Simulation summary

crystal; symmetry; system; method; remark; result
Li7Sn2; Cmmm; r2SCAN-optimized geometry with lattice parameters c < a < b; r²SCAN + spin-orbit coupling; -; "ballistic conductance per area (across the (001) plane) 0.207 ×10¹⁵ S/m²; ballistic conductance per area (across the (100) plane) 0.140 ×10¹⁵ S/m²; ballistic conductance per area (across the (010) plane) 0.0737 ×10¹⁵ S/m²; ballistic conductance per area (across the (110) plane) 0.123 ×10¹⁵ S/m²; ballistic conductance per area (across the (101) plane) 0.203 ×10¹⁵ S/m²; ballistic conductance per area (across the (011) plane) 0.202 ×10¹⁵ S/m²"
BaCu2Ga; R-3m; r2SCAN structure; r²SCAN + spin-orbit coupling; -; "ballistic conductance per area (across the (0001) plane) 0.188 ×10¹⁵ S/m²; ballistic conductance per area (across the (10-10) plane) 0.628 ×10¹⁵ S/m²; ballistic conductance per area (across the (11-20) plane) 0.609 ×10¹⁵ S/m²; ballistic conductance per area (across the (10-11) plane) 0.618 ×10¹⁵ S/m²"
Pb5Sc6; Ibam; r2SCAN-optimized geometry with lattice parameters c < a < b; LAK; -; ballistic conductance per area (across the (111) plane) 0.179 ×10¹⁵ S/m²
HfRe2; P6_3/mmc; DFT-r2SCAN optimised crystal structure; HSE06; -; "ballistic conductance per area (across the (0001) plane) 0.623 ×10¹⁵ S/m²; ballistic conductance per area (across the (10-10) plane) 0.552 ×10¹⁵ S/m²; ballistic conductance per area (across the (11-20) plane) 0.564 ×10¹⁵ S/m²; ballistic conductance per area (across the (10-11) plane) 0.589 ×10¹⁵ S/m²"
Co2Si2Y; I4/mmm; -; LAK; not checked against measurements; "ballistic conductance per area (across the (001) plane) 0.590 ×10¹⁵ S/m²; ballistic conductance per area (across the (100) plane) 0.397 ×10¹⁵ S/m²; ballistic conductance per area (across the (110) plane) 0.381 ×10¹⁵ S/m²; ballistic conductance per area (across the (101) plane) 0.432 ×10¹⁵ S/m²; ballistic conductance per area (across the (111) plane) 0.407 ×10¹⁵ S/m²; ballistic conductance per area (mean over all planes) 0.468 ×10¹⁵ S/m²"
Ir6Sn5B2; P-62m; r2SCAN structure; HSE06; -; "ballistic conductance per area (across the (0001) plane) 0.349 ×10¹⁵ S/m²; ballistic conductance per area (across the (10-10) plane) 0.214 ×10¹⁵ S/m²; ballistic conductance per area (across the (11-20) plane) 0.220 ×10¹⁵ S/m²; ballistic conductance per area (across the (10-11) plane) 0.282 ×10¹⁵ S/m²"
MgCu2; Fd-3m; r2SCAN structure; r²SCAN; -; "ballistic conductance per area (across the (001) plane) 0.919 ×10¹⁵ S/m²; ballistic conductance per area (across the (110) plane) 0.959 ×10¹⁵ S/m²; ballistic conductance per area (across the (111) plane) 0.902 ×10¹⁵ S/m²"
Pd5Sr; P6/mmm; DFT-r2SCAN optimised crystal structure; GGA-PBEsol; -; "ballistic conductance per area (across the (0001) plane) 0.854 ×10¹⁵ S/m²; ballistic conductance per area (across the (10-10) plane) 0.601 ×10¹⁵ S/m²; ballistic conductance per area (across the (11-20) plane) 0.611 ×10¹⁵ S/m²; ballistic conductance per area (across the (10-11) plane) 0.826 ×10¹⁵ S/m²"
pašavaite (Pb2Pd3Te2); -; r2SCAN cell and atomic positions, with b > c > a; r²SCAN + spin-orbit coupling; -; "ballistic conductance per area (across the (001) plane) 0.158 ×10¹⁵ S/m²; ballistic conductance per area (across the (100) plane) 0.233 ×10¹⁵ S/m²; ballistic conductance per area (across the (010) plane) 0.232 ×10¹⁵ S/m²; ballistic conductance per area (across the (110) plane) 0.238 ×10¹⁵ S/m²; ballistic conductance per area (across the (101) plane) 0.205 ×10¹⁵ S/m²; ballistic conductance per area (across the (011) plane) 0.208 ×10¹⁵ S/m²"
La2Zn5Pb; Cmcm; r2SCAN structure, axes a < c < b; r²SCAN; -; ballistic conductance per area (across the (111) plane) 0.350 ×10¹⁵ S/m²
Pd5SiSn; P4/mmm; DFT-r2SCAN optimised crystal structure; GGA-PBEsol; -; "ballistic conductance per area (across the (001) plane) 0.264 ×10¹⁵ S/m²; ballistic conductance per area (across the (100) plane) 0.224 ×10¹⁵ S/m²; ballistic conductance per area (across the (110) plane) 0.235 ×10¹⁵ S/m²; ballistic conductance per area (across the (101) plane) 0.234 ×10¹⁵ S/m²; ballistic conductance per area (across the (111) plane) 0.231 ×10¹⁵ S/m²"
pyrite-type SiP2; Pa-3; r2SCAN structure; r²SCAN; -; "ballistic conductance per area (across the (001) plane) 0.178 ×10¹⁵ S/m²; ballistic conductance per area (across the (110) plane) 0.188 ×10¹⁵ S/m²; ballistic conductance per area (across the (111) plane) 0.190 ×10¹⁵ S/m²"
BrMo3S3; R-3; DFT-r2SCAN optimised crystal structure; r²SCAN; -; "ballistic conductance per area (across the (0001) plane) 0.191 ×10¹⁵ S/m²; ballistic conductance per area (across the (10-10) plane) 0.203 ×10¹⁵ S/m²; ballistic conductance per area (across the (11-20) plane) 0.206 ×10¹⁵ S/m²; ballistic conductance per area (across the (10-11) plane) 0.201 ×10¹⁵ S/m²"
Rh (rhodium); Fm-3m; -; r²SCAN + spin-orbit coupling; not checked against measurements; "ballistic conductance per area (across the (001) plane) 2.31 ×10¹⁵ S/m²; ballistic conductance per area (across the (110) plane) 2.26 ×10¹⁵ S/m²; ballistic conductance per area (across the (111) plane) 2.15 ×10¹⁵ S/m²; ballistic conductance per area (mean over all planes) 2.26 ×10¹⁵ S/m²"
beta-tungsten monoboride; Cmcm; -; LAK; not checked against measurements; "ballistic conductance per area (across the (111) plane) 1.04 ×10¹⁵ S/m²; ballistic conductance per area (mean over all planes) 1.04 ×10¹⁵ S/m²"
Al2LuNi; Cmcm; r2SCAN cell and atomic positions, with b > c > a; LAK; -; ballistic conductance per area (across the (111) plane) 0.508 ×10¹⁵ S/m²
Cu4S3Tl; P4/mmm; DFT-r2SCAN optimised crystal structure; LAK; -; "ballistic conductance per area (across the (001) plane) 0.125 ×10¹⁵ S/m²; ballistic conductance per area (across the (100) plane) 0.326 ×10¹⁵ S/m²; ballistic conductance per area (across the (110) plane) 0.291 ×10¹⁵ S/m²; ballistic conductance per area (across the (101) plane) 0.306 ×10¹⁵ S/m²; ballistic conductance per area (across the (111) plane) 0.282 ×10¹⁵ S/m²"
ZrBi; Cmcm; r2SCAN structure, axes a < b < c; LAK; -; "ballistic conductance per area (across the (001) plane) 0.275 ×10¹⁵ S/m²; ballistic conductance per area (across the (100) plane) 0.248 ×10¹⁵ S/m²; ballistic conductance per area (across the (010) plane) 0.206 ×10¹⁵ S/m²; ballistic conductance per area (across the (110) plane) 0.243 ×10¹⁵ S/m²; ballistic conductance per area (across the (101) plane) 0.250 ×10¹⁵ S/m²; ballistic conductance per area (across the (011) plane) 0.238 ×10¹⁵ S/m²"
Hg3NbF6; P-31m; r2SCAN structure; LAK; without dispersion, so weakly bound layers or chains may lie too far apart; "ballistic conductance per area (across the (0001) plane) 0.00339 ×10¹⁵ S/m²; ballistic conductance per area (across the (10-10) plane) 0.386 ×10¹⁵ S/m²; ballistic conductance per area (across the (11-20) plane) 0.388 ×10¹⁵ S/m²; ballistic conductance per area (across the (10-11) plane) 0.333 ×10¹⁵ S/m²"
tetragonal yttrium dicarbide; I4/mmm; -; r²SCAN; not checked against measurements; "ballistic conductance per area (across the (001) plane) 0.823 ×10¹⁵ S/m²; ballistic conductance per area (across the (100) plane) 0.657 ×10¹⁵ S/m²; ballistic conductance per area (across the (110) plane) 0.606 ×10¹⁵ S/m²; ballistic conductance per area (across the (101) plane) 0.709 ×10¹⁵ S/m²; ballistic conductance per area (across the (111) plane) 0.647 ×10¹⁵ S/m²; ballistic conductance per area (mean over all planes) 0.704 ×10¹⁵ S/m²"
Pt3Si; Pnma; r2SCAN-optimized geometry with lattice parameters c < a < b; GGA-PBEsol; -; "ballistic conductance per area (across the (001) plane) 0.253 ×10¹⁵ S/m²; ballistic conductance per area (across the (100) plane) 0.228 ×10¹⁵ S/m²; ballistic conductance per area (across the (010) plane) 0.292 ×10¹⁵ S/m²; ballistic conductance per area (across the (110) plane) 0.254 ×10¹⁵ S/m²; ballistic conductance per area (across the (101) plane) 0.244 ×10¹⁵ S/m²; ballistic conductance per area (across the (011) plane) 0.267 ×10¹⁵ S/m²"
Ca2GePd3; R-3m; DFT-r2SCAN optimised crystal structure; r²SCAN + spin-orbit coupling; -; "ballistic conductance per area (across the (0001) plane) 0.453 ×10¹⁵ S/m²; ballistic conductance per area (across the (10-10) plane) 0.300 ×10¹⁵ S/m²; ballistic conductance per area (across the (11-20) plane) 0.302 ×10¹⁵ S/m²; ballistic conductance per area (across the (10-11) plane) 0.319 ×10¹⁵ S/m²"
Ag3Ga8Y3; Immm; r²SCAN geometry, a < b < c setting; HSE06; -; "ballistic conductance per area (across the (001) plane) 0.228 ×10¹⁵ S/m²; ballistic conductance per area (across the (100) plane) 0.245 ×10¹⁵ S/m²; ballistic conductance per area (across the (010) plane) 0.162 ×10¹⁵ S/m²; ballistic conductance per area (across the (110) plane) 0.236 ×10¹⁵ S/m²; ballistic conductance per area (across the (101) plane) 0.242 ×10¹⁵ S/m²; ballistic conductance per area (across the (011) plane) 0.202 ×10¹⁵ S/m²"
AlB2 (aluminum diboride); P6/mmm; -; GGA-PBEsol; not checked against measurements; "ballistic conductance per area (across the (0001) plane) 1.02 ×10¹⁵ S/m²; ballistic conductance per area (across the (10-10) plane) 0.768 ×10¹⁵ S/m²; ballistic conductance per area (across the (11-20) plane) 0.730 ×10¹⁵ S/m²; ballistic conductance per area (across the (10-11) plane) 0.839 ×10¹⁵ S/m²; ballistic conductance per area (mean over all planes) 0.836 ×10¹⁵ S/m²"
AlLa; Cmcm; DFT structure at the r2SCAN level, a axis longest and c shortest; r²SCAN + spin-orbit coupling; -; "ballistic conductance per area (across the (001) plane) 0.245 ×10¹⁵ S/m²; ballistic conductance per area (across the (100) plane) 0.145 ×10¹⁵ S/m²; ballistic conductance per area (across the (010) plane) 0.199 ×10¹⁵ S/m²; ballistic conductance per area (across the (110) plane) 0.183 ×10¹⁵ S/m²; ballistic conductance per area (across the (101) plane) 0.234 ×10¹⁵ S/m²; ballistic conductance per area (across the (011) plane) 0.236 ×10¹⁵ S/m²"
Chevrel-phase lanthanum molybdenum sulfide; -; DFT-r2SCAN optimised crystal structure; r²SCAN + spin-orbit coupling; -; "ballistic conductance per area (across the (0001) plane) 0.225 ×10¹⁵ S/m²; ballistic conductance per area (across the (10-10) plane) 0.106 ×10¹⁵ S/m²; ballistic conductance per area (across the (11-20) plane) 0.105 ×10¹⁵ S/m²; ballistic conductance per area (across the (10-11) plane) 0.151 ×10¹⁵ S/m²"
Hg3Y; P6_3/mmc; DFT-r2SCAN optimised crystal structure; LAK; -; "ballistic conductance per area (across the (0001) plane) 0.527 ×10¹⁵ S/m²; ballistic conductance per area (across the (10-10) plane) 0.532 ×10¹⁵ S/m²; ballistic conductance per area (across the (11-20) plane) 0.549 ×10¹⁵ S/m²; ballistic conductance per area (across the (10-11) plane) 0.540 ×10¹⁵ S/m²"
Ni2In3; P-3m1; -; r²SCAN + spin-orbit coupling; not checked against measurements; "ballistic conductance per area (across the (0001) plane) 0.425 ×10¹⁵ S/m²; ballistic conductance per area (across the (10-10) plane) 0.551 ×10¹⁵ S/m²; ballistic conductance per area (across the (11-20) plane) 0.539 ×10¹⁵ S/m²; ballistic conductance per area (across the (10-11) plane) 0.523 ×10¹⁵ S/m²; ballistic conductance per area (mean over all planes) 0.513 ×10¹⁵ S/m²"
YCoAl2; Cmcm; r2SCAN structure, axes a < c < b; r²SCAN; -; ballistic conductance per area (across the (111) plane) 0.613 ×10¹⁵ S/m²
tetragonal RuTa; -; DFT-r2SCAN optimised crystal structure; HSE06; the lattice has imaginary phonons at 295 K in one or more functionals; "ballistic conductance per area (across the (001) plane) 1.32 ×10¹⁵ S/m²; ballistic conductance per area (across the (100) plane) 0.979 ×10¹⁵ S/m²; ballistic conductance per area (across the (110) plane) 1.00 ×10¹⁵ S/m²; ballistic conductance per area (across the (101) plane) 1.23 ×10¹⁵ S/m²; ballistic conductance per area (across the (111) plane) 1.19 ×10¹⁵ S/m²"
Ge2Ni3Sr; P6_3/mmc; -; GGA-PBEsol; not checked against measurements; "ballistic conductance per area (across the (0001) plane) 0.171 ×10¹⁵ S/m²; ballistic conductance per area (across the (10-10) plane) 0.738 ×10¹⁵ S/m²; ballistic conductance per area (across the (11-20) plane) 0.717 ×10¹⁵ S/m²; ballistic conductance per area (across the (10-11) plane) 0.718 ×10¹⁵ S/m²; ballistic conductance per area (mean over all planes) 0.588 ×10¹⁵ S/m²"
BPd2; Pnnm; r2SCAN-optimized geometry with lattice parameters c < a < b; GGA-PBEsol; -; "ballistic conductance per area (across the (001) plane) 0.431 ×10¹⁵ S/m²; ballistic conductance per area (across the (100) plane) 0.589 ×10¹⁵ S/m²; ballistic conductance per area (across the (010) plane) 0.868 ×10¹⁵ S/m²; ballistic conductance per area (across the (110) plane) 0.704 ×10¹⁵ S/m²; ballistic conductance per area (across the (101) plane) 0.520 ×10¹⁵ S/m²; ballistic conductance per area (across the (011) plane) 0.551 ×10¹⁵ S/m²"